{"compound": "PdBaAs", "system": "slab cut parallel to the (11-20) plane, about 9 Å thick", "method": "DFT (PBEsol)", "calculated band gap [eV]": 0.00}
{"compound": "SnZnCs2Te4(100) surface", "space_group": "I-42m", "system": "18.0 Å film", "method": "DFT (LDA)", "calculated band gap [eV]": 1.06}
{"compound": "Cu4Pt5W(101) surface", "space_group": "P4/mmm", "system": "10.9 Å film", "method": "DFT (PBEsol)", "calculated band gap [eV]": 0.00}
{"compound": "MnCoGa", "space_group": "I4mm", "system": "(100) surface, 4.4 Å film", "method": "HSE12", "calculated band gap [eV]": 0.00}